DFT results

Rh3Co13 [P-6m2, No. 187], Mn_{Rh} (site 1 of 2), 1 in 9 by PBEsol → substitution energy 0.25 eV
phi-AgIn2 [I4/mcm, No. 140], Au_{Ag}, 1 in 8 by MACE-MPA-0 (machine-learned potential) → substitution energy -0.42 eV
pyrite platinum pernitride, Lu_{Pt}, 1 in 8 by HSE06 (remark: doubtful: it includes the strain energy of another functional's geometry) → substitution energy -1.14 eV
SrH4O2Cl2 [C2/c, No. 15], Br_{Cl}, 1 in 8 by r²SCAN (remark: doubtful: it includes the strain energy of another functional's geometry) → substitution energy 0.48 eV
ferroelectric lithium tantalate [R3c, No. 161], B_{Li}, 1 in 8 by optB88-vdW (remark: doubtful: it includes the strain energy of another functional's geometry) → substitution energy 4.07 eV
Pd2Ge [P31m, No. 157], Ti_{Pd} (11-fold site), 1 in 18 by PBEsol → substitution energy 0.08 eV
BaSr3Ti4O12 [P4/mmm, No. 123], K_{Sr} (site 1 of 2), 1 in 6 by PBEsol → substitution energy 4.46 eV
RbKNaSb [F-43m, No. 216], Bi_{Sb}, 1 in 8 by PET-OMat-S (machine-learned potential) → substitution energy 0.19 eV
A15 niobium-germanium, Ni_{Nb}, 1 in 24 by PET-OMat-S (machine-learned potential) → substitution energy 0.54 eV
rhombohedral antimony, Pt_{Sb}, 1 in 32 by HSE06 → substitution energy -0.03 eV
TiCoSi4 [R-3m], Ni substituting for Si (6-fold site), 1 in 16 by PET-OMat-S (machine-learned potential) → substitution energy 0.35 eV
Bi3InSe6 [Cm, No. 8], Ge_{Bi} (site 1 of 3), 1 in 9 by HSE06+D3(BJ) (remark: doubtful: it includes the strain energy of another functional's geometry) → substitution energy 0.94 eV
Ni2Ag2In5Bi [P3m1, No. 156], Pb_{In} (6-fold site), 1 in 15 by r²SCAN+SOC → substitution energy 0.49 eV
Ca2IrPt3Al4 [C222, No. 21], Sn_{Al} (site 1 of 3), 1 in 12 by r²SCAN+SOC (remark: doubtful: it includes the strain energy of another functional's geometry) → substitution energy 0.93 eV
RuCu3Al4 [P4/mmm, No. 123], Si_{Al}, 1 in 16 by r²SCAN+D3(BJ)-ATM → substitution energy 0.81 eV
BaPtCu [P-6m2, No. 187], Ga_{Pt}, 1 in 8 by r²SCAN+rVV10 (remark: doubtful) → substitution energy 0.68 eV